We ran HSE06 on r2SCAN geometries on carbon on the boron site at the undissociated screw dislocation in BN in F-43m, No. 216 (Burgers vector 1/2⟨110⟩, line along ⟨110⟩, lowest core structure found, one defect per 10.2 Å of line) (remark: not checked against measurements) and found that its stable q (core site, EF − EV = Eg/2) is -1 e, its most stable charge state in the bulk with the Fermi level at mid-gap is 1 e, its Fermi level above the bulk VBM at which the defect at the core changes between charge states +1 and -1 is 2.81 eV and its ε(+1/-1) − E_VBM in the bulk is 5.14 eV.

We ran HSE06 on r2SCAN geometries on interstitial Au at the 90° Shockley partial in Si in Fd-3m (Burgers vector 1/6⟨112⟩, line along ⟨110⟩, glide plane (111), core structure: glide set, with the single-period reconstruction, one defect per 15.4 Å of line) (remark: not checked against measurements) and found that its stable q (core site, EF − EV = Eg/2) is 1 e, its most stable charge state in the bulk with the Fermi level at mid-gap is 1 e, its Fermi level above the bulk VBM at which the defect at the core changes between charge states +1 and -1 is 0.66 eV and its ε(+1/-1) − E_VBM in the bulk is 0.95 eV.

We ran HSE06 on r2SCAN geometries on Ge substituting for In at the P core of a 30° Shockley partial in indium phosphide (InP) in F-43m, No. 216 (Burgers vector 1/6⟨112⟩, line along ⟨110⟩, glide plane (111), core structure: glide set, with its core atoms paired along the line, one defect per 16.7 Å of line) (remark: not checked against measurements) and found that its stable q (core site, EF − EV = Eg/2) is 1 e and its most stable charge state in the bulk with the Fermi level at mid-gap is 1 e.

When Si-site Ga impurity at the Lomer edge dislocation with C core in SiC in F-43m, No. 216 (Burgers vector 1/2⟨110⟩, line along ⟨110⟩, glide plane (001), core structure: 5/7 ring, one defect per 12.3 Å of line) is calculated with HSE06 on r2SCAN geometries (remark: not checked against measurements; the crystal between the cell's cores is strongly sheared), the stable q (core site, EF − EV = Eg/2) is -1 e, the most stable charge state in the bulk with the Fermi level at mid-gap is -1 e and the ε(0/-1) − E_VBM in the bulk is 0.25 eV.

When one excess Ca atom in hydrogenated a-SiCN at 21 at.% H (Fermi level at mid-gap) is calculated with HSE06 on r2SCAN geometries (remark: not checked against measurements; the glass is a bond-switching model; no lower charge was tried; the guest binds to a flaw of the glass in some cells), the minimum-energy charge state q is 0.00 e.

We ran HSE06 on r2SCAN geometries on P-site C impurity at the Lomer edge dislocation with Ga core in gallium phosphide (GaP) in F-43m, No. 216 (Burgers vector 1/2⟨110⟩, line along ⟨110⟩, glide plane (001), core structure: 5/7 ring, one defect per 15.4 Å of line) (remark: not checked against measurements; the crystal between the cell's cores is strongly sheared) and found that its stable q (core site, EF − EV = Eg/2) is -1 e and its most stable charge state in the bulk with the Fermi level at mid-gap is -1 e.

We ran HSE06 on r2SCAN geometries on Sb substituting for As at the Ga core of a 90° Shockley partial in gallium arsenide (GaAs) in F-43m, No. 216 (Burgers vector 1/6⟨112⟩, line along ⟨110⟩, glide plane (111), core structure: glide set, with the double-period reconstruction, one defect per 16.0 Å of line) (remark: not checked against measurements) and found that its stable q (core site, EF − EV = Eg/2) is 0.00 e, its most stable charge state in the bulk with the Fermi level at mid-gap is 0.00 e and its Fermi level above the bulk VBM at which the defect at the core changes between charge states +2 and 0 is 0.50 eV.

We ran PBEsol on r2SCAN geometries on silver interstitial in amorphous Si2N2O (Fermi level at mid-gap) (remark: not checked against measurements; a learned potential made the glass; the guest binds to a flaw of the glass in some cells; this method may prefer other sites) and found that its minimum-energy charge state q is 1 e.

When one additional La atom in normal-density a-SiO2 (bond-switching model) (Fermi level at mid-gap) is calculated with HSE06 on r2SCAN geometries (remark: not checked against measurements; the glass is a bond-switching model), the minimum-energy charge state q is 1 e.

We ran HSE06 on r2SCAN geometries on an extra Mg atom in borosilicate glass with four B to 15 Si (Fermi level at mid-gap) (remark: not checked against measurements; the glass is a bond-switching model) and found that its minimum-energy charge state q is 2 e.

We ran r2SCAN+rVV10 on r2SCAN geometries on rhodium interstitial in amorphous Si2N2O (Fermi level at mid-gap) (remark: not checked against measurements; a learned potential made the glass; no lower charge was tried) and found that its minimum-energy charge state q is -1 e.

When an extra Mg atom in hydrogenated amorphous carbon (a-C:H) with 36% H (Fermi level at mid-gap) is calculated with PBEsol on r2SCAN geometries (remark: not checked against measurements; the glass is a bond-switching model; no lower charge was tried), the minimum-energy charge state q is 0.00 e.